Simulation summary

| Formula | Space group | System | Functional | Remark | Result |
|---|---|---|---|---|---|
| BaMg2LaFe | Imma | Imma order | r2SCAN meta-GGA | - | mass per unit volume 4.504 g/cm^3; mean nearest-neighbour distance 2.760 angstrom; lattice parameter a 7.296 angstrom; lattice parameter b 10.72 angstrom; unit-cell parameter c 7.178 angstrom |
| TeAsBr | C2/m | - | HSE06+D3 | - | mass per unit volume 5.421 g/cm^3; mean nearest-neighbour distance 2.716 angstrom; lattice parameter a 13.45 angstrom; lattice parameter b 3.927 angstrom; unit-cell parameter c 8.720 angstrom; conventional unit cell angle β 131.3 degrees |
| MgIn2CdCl6 | R3 | - | GGA-PBEsol | - | mass per unit volume 3.809 g/cm^3; mean nearest-neighbour distance 2.631 angstrom; lattice parameter a 7.137 angstrom; unit-cell parameter c 17.17 angstrom; ⟨d⟩ from the Mg site to its 6 NNs 2.490 angstrom |
| Ga2InNAs2 | P3m1 | - | r2SCAN meta-GGA | - | mass per unit volume 5.636 g/cm^3; mean nearest-neighbour distance 2.280 angstrom; lattice parameter a 3.836 angstrom; unit-cell parameter c 19.33 angstrom |
| MnHgF2 | C2/m | - | GGA-PBEsol | - | mass per unit volume 6.515 g/cm^3; mean nearest-neighbour distance 2.424 angstrom; lattice parameter a 15.88 angstrom; lattice parameter b 3.300 angstrom; unit-cell parameter c 5.764 angstrom; conventional unit cell angle β 97.92 degrees |
| CCl2Se4 | Pna21 | - | HSE06+D3 | - | mass per unit volume 3.484 g/cm^3; mean nearest-neighbour distance 2.067 angstrom; lattice parameter a 20.79 angstrom; lattice parameter b 4.398 angstrom; unit-cell parameter c 8.313 angstrom; average Cl-site bond length (first coordination sphere) 2.388 angstrom |
| Cr2TaHfC4 | P2/m | - | r2SCAN meta-GGA | not the ground state | mass per unit volume 10.18 g/cm^3; mean nearest-neighbour distance 2.154 angstrom; lattice parameter a 5.213 angstrom; lattice parameter b 3.137 angstrom; unit-cell parameter c 5.439 angstrom; conventional unit cell angle β 110.2 degrees |
| Co2IrSi2 | P3m1 | - | GGA-PBEsol | - | mass per unit volume 9.276 g/cm^3; mean nearest-neighbour distance 2.335 angstrom; lattice parameter a 3.616 angstrom; unit-cell parameter c 11.58 angstrom; average Ir-site bond length (first coordination sphere) 2.427 angstrom |